DFT results

GGA-PBE run on W4Sn3MoS16 in P-6m2, hexagonal (remark: doubtful: it includes the strain energy of another functional's geometry) finished: energy of mixing from WMoS4 and WSnS4 in the P-6m2 structure = 61.56 meV/atom